We ran r2SCAN on HSE06 geometries on Mn_{B} in cubic boron nitride (charge 0, spin 2, about D2d symmetry, nucleus: B with 4 N at 1.55 to 1.57 Å, 4.44 Å from the atom with the most spin, mean of 12 alike) (remark: the ground state is unsure; in a test radical the isotropic part was over 25% off the all-electron value) and found that its isotropic ¹¹B hyperfine coupling a is 0.03 MHz and its axial ¹¹B hyperfine coupling b (A∥ = a + 2b) is 0.28 MHz.